When the Pb_C defect in beta-carborundum (neutral, 1e20 defects/cm³) is calculated with PBEsol (partly with r²SCAN force constants) + T-matrix and Boltzmann transport (remark: the same calculation in r2SCAN missed its lab check), the lattice thermal conductivity (LTC) at T = 200 K is 165 W/m·K, the lattice thermal conductivity (LTC) at T = 400 K is 121 W/m·K and the lattice thermal conductivity (LTC) at T = 600 K is 94.6 W/m·K.

When the Fe_i defect in wurtzite aluminium nitride (charge +1, 3 unpaired electrons, no free-carrier scattering, 1e20 defects/cm³, averaged over directions) is calculated with HSE06 (partly with r²SCAN force constants) + T-matrix and Boltzmann transport (remark: the same calculation in r2SCAN missed its lab check on dopants that give free carriers; the defect's scattering is probably a little low; leaves out scattering by the defect's spin or reorientation), the lattice thermal conductivity (LTC) at T = 200 K is 224 W/m·K, the lattice thermal conductivity (LTC) at T = 400 K is 117 W/m·K and the lattice thermal conductivity (LTC) at T = 600 K is 82.4 W/m·K.

We ran r²SCAN + T-matrix and Boltzmann transport on the C_Al defect in α-aluminium oxide (#167) (charge +1, C relaxed off the site, no free-carrier scattering, 1e20 defects/cm³, averaged over directions) (remark: this method missed its lab check on dopants that give free carriers; the defect's scattering is probably a little low) and found that its lattice thermal conductivity (LTC) at T = 200 K is 51.2 W/m·K, its lattice thermal conductivity (LTC) at T = 400 K is 22.2 W/m·K and its lattice thermal conductivity (LTC) at T = 600 K is 15.1 W/m·K.

When the Mg_i defect in zinc-blende gallium monoarsenide (#216) (charge +2, no free-carrier scattering, 1e20 defects/cm³) is calculated with PBEsol (partly with r²SCAN force constants) + T-matrix and Boltzmann transport (remark: the same calculation in r2SCAN missed its lab check on dopants that give free carriers; the defect's scattering is probably a little low), the lattice thermal conductivity (LTC) at T = 200 K is 38.7 W/m·K, the lattice thermal conductivity (LTC) at T = 400 K is 19.9 W/m·K and the lattice thermal conductivity (LTC) at T = 600 K is 13.3 W/m·K.